NaLiCl2 (P4/mmm) was studied in r2SCAN meta-GGA, where its energy of mixing from NaCl and LiCl in the Fm-3m structure equals 34.67 meV/atom.